Simulation summary

r2SCAN meta-GGA gives GaPdIrZr in I-4m2 a reflectance (450 nm) of 53 %, a reflectance (550 nm) of 55 %, a reflectance (633 nm) of 54 % and a reflectance (650 nm) of 54 %.

r2SCAN meta-GGA gives Zn5RhLa6 in Immm a reflectance (450 nm) of 60 %, a reflectance (550 nm) of 58 %, a reflectance (633 nm) of 57 % and a reflectance (650 nm) of 56 %.